Ga3AlSb4 [P-43m], Sb 3d5/2 core level
functional: HSE06
binding energy from the valence band top: 524.88 eV

AlWO4 [C2/m], Al 2p3/2 core level
functional: HSE06
binding energy from the valence band top: 72.28 eV

Y3LaO6 [#206], Y 3d5/2 level
functional: HSE06
binding energy from the valence band top: 153.06 eV

wolframite InTaO4 [P2/c], Ta 4f7/2 core level
functional: HSE06
binding energy from the valence band top: 22.47 eV

Zn2SiO4-III [Pnma], O 1s core level, reference: IrO2, in space group 136
functional: r2SCAN
binding energy from the valence band top: 529.21 eV
binding energy shift: -0.79 eV
initial state part of the shift: -3.23 eV
screening part of the shift: 2.44 eV

CaV2O6 [C2/m], O 1s core level, reference: IrO2, in space group 136
functional: r2SCAN
binding energy from the valence band top: 527.82 eV
binding energy shift: -2.18 eV
initial state part of the shift: -3.47 eV
screening part of the shift: 1.29 eV

LaY7O12 [I212121], Y 3d core level, reference: yttrium, in space group 194
functional: r2SCAN
binding energy from the valence band top: 154.75 eV
binding energy shift: -1.05 eV
initial state part of the shift: -3.47 eV
screening part of the shift: 2.43 eV

Te2SO7 [#31], O 1s level
functional: HSE06
binding energy from the valence band top: 528.14 eV